- Fe5Ga (Cmmm): r2SCAN meta-GGA bulk modulus 152 GPa
- AgLaSi₂ (Cmcm): r2SCAN meta-GGA bulk modulus 93 GPa
- SnHgAg₂Te₂S₂ (C2): r2SCAN meta-GGA bulk modulus 44 GPa
- In₂GeI₈ (C2/m): r2SCAN+rVV10 bulk modulus 10 GPa
- NiZr₃Ge₃ (C2/m): r2SCAN meta-GGA bulk modulus 145 GPa
- Ga₅Nb₂ (P4/mbm): r2SCAN meta-GGA bulk modulus 121 GPa
- IrMg₂Si (P6₃/mmc): DFT-LDA bulk modulus 123 GPa
- Zr10Sn5Bi3 (P-62m): r2SCAN+rVV10 bulk modulus 111 GPa
- InSb3Se6 (P21/m): r2SCAN+rVV10 bulk modulus 27 GPa
- Zn₂Rh₃Ti (Cmmm): r2SCAN+rVV10 bulk modulus 212 GPa
- Fe₂Sr₂O₇ (Fd3̄m): r2SCAN meta-GGA bulk modulus 147 GPa
- Al₃Pd₄Mn (R3̄m): r2SCAN meta-GGA bulk modulus 161 GPa